First-principles data

With r²SCAN, we obtain for C12H30I4N2 [C2/m, monoclinic] (P = 1.5 GPa) a volume strain ε_V of -14.61 %.